Calculated properties

Compound & System & Theory & Remark & Result \\
\hline
SiO$_2$(101) surface (α-cristobalite) bearing 4.9 OH/nm² as single silanols & reaction O-Hf(OMe)3* + H → O-Hf(OMe)2* + MeOH (ligand's removal by a hydrogen atom; following O-H* + Hf(OMe)4 → O-Hf(OMe)3* + MeOH; the grafted Hf is bonded to one O and one OH of the surface), 1.63 nm² surface cell & transition-state theory on HSE06-D3(BJ)//r²SCAN+rVV10 & not checked against measurements; the products lie above the transition state & decadic logarithm of the rate per available site in 1/s, from the gas phase over the barrier, at 1 Torr and 100 °C -1.7; decadic logarithm of the rate per available site in 1/s, from the gas phase over the barrier, at 1 Torr and 200 °C -0.3; decadic logarithm of the rate per available site in 1/s, from the gas phase over the barrier, at 1 Torr and 300 °C 0.6; decadic logarithm of the rate per available site in 1/s, from the gas phase over the barrier, at 1 Torr and 400 °C 1.2 \\
bromine-passivated (2×1) reconstruction of the silicon (001) surface, outside the reaction site & reaction SiH4(g) → SiH3* + H* (dissociative adsorption) at the two atoms of one dimer (bare Si and bare Si), 2.36 nm² surface cell & transition-state theory on HSE06-D3(BJ)//r²SCAN+rVV10 with a CCSD(T) cluster correction & r2SCAN+rVV10 missed its lab check on barriers & decadic logarithm of the rate per available site in 1/s, from the gas phase over the barrier, at 1 Torr and 400 °C 3.5; decadic logarithm of the rate per available site in 1/s, from the gas phase over the barrier, at 1 Torr and 600 °C 3.3; decadic logarithm of the rate per available site in 1/s, from the gas phase over the barrier, at 1 Torr and 800 °C 3.3; decadic logarithm of the rate per available site in 1/s, from the gas phase over the barrier, at 1 Torr and 1000 °C 3.3; log10 k (s⁻¹) for barrier crossing from the adsorbed state, 400 °C 9.8; log10 k (s⁻¹) for barrier crossing from the adsorbed state, 600 °C 10.4 \\
mono-Cl-terminated Ge(100)-(2×1) (one Cl bonded to each dimer atom) & etch step (*Ge)2(*GeCl)GeCl + HCl(g) → (*Ge)2GeCl2 + *GeHCl (HCl breaking the Ge-Ge dimer bond), 1.28 nm² surface cell & transition-state theory on RPBE//r²SCAN+rVV10 & r2SCAN+rVV10 missed its lab check on barriers & log10 of the rate in s⁻¹ at which a free site reacts over the barrier with the gas at 1 Torr, 25 °C -30.8; log10 of the rate in s⁻¹ at which a free site reacts over the barrier with the gas at 1 Torr, 250 °C -16.3; log10 of the rate in s⁻¹ at which a free site reacts over the barrier with the gas at 1 Torr, 600 °C -8.4 \\
Cl/Si$_{0.5}$Ge$_{0.5}$(100)-(2×1) at a coverage of one Cl on each dimer atom & etch step (*GeCl)(*Si)2SiCl + HCl(g) → (*Si)2SiCl2 + *GeHCl (HCl breaking the Si-Ge dimer bond), reactant geometry at Si: r(Si–Cl) = 2.05, r(Si–Si) = 2.34 and 2.36, r(Si–Ge) = 2.47 Å, scissile bond 2.47 Å, A$_{cell}$ = 1.22 nm² & transition-state theory on rev-vdW-DF2//r²SCAN+rVV10 & r2SCAN+rVV10 missed its lab check on barriers; one random arrangement of the alloy & log base 10 of the number of barrier crossings per second per open site from the gas at 25 °C and 1 Torr -19.8; log base 10 of the number of barrier crossings per second per open site from the gas at 250 °C and 1 Torr -10.0; log base 10 of the number of barrier crossings per second per open site from the gas at 600 °C and 1 Torr -4.7; log₁₀ of the surface reaction rate constant k (s⁻¹) from the adsorbed state at 25 °C -13.0 \\
H:InP(001)-2×2 & reaction Zn(CH3)2(g) + H* → ZnCH3* + CH4(g) (exchange with a surface group; the molecule's C atom bonds to the surface group's H atom, and the rest of the molecule stays on the surface) at a surface P atom, 1 H/dimer, cell area 1.39 nm² & transition-state theory on ωB97M-V//r²SCAN+rVV10 & not checked against measurements & decadic logarithm of the rate per available site in 1/s, from the gas phase over the barrier, at 1 Torr and 400 °C -4.3; decadic logarithm of the rate per available site in 1/s, from the gas phase over the barrier, at 1 Torr and 550 °C -3.1; decadic logarithm of the rate per available site in 1/s, from the gas phase over the barrier, at 1 Torr and 700 °C -2.3; log10 k (s⁻¹) for barrier crossing from the adsorbed state, 400 °C 2.1; log10 k (s⁻¹) for barrier crossing from the adsorbed state, 550 °C 4.0; log10 k (s⁻¹) for barrier crossing from the adsorbed state, 700 °C 5.3 \\